DFT results

- Th2In in I4/mcm, (110) surface: r²SCAN+rVV10 surface energy per unit area 1.48 J m-2
- chalcopyrite CuAlS2 in I-42d, (110) surface: r²SCAN+rVV10 surface energy per unit area 0.78 J m-2